DFT results

1. GaO7ScSi2 (No. 5): DFT-PBEsol ΔEf -2.84 eV atom⁻¹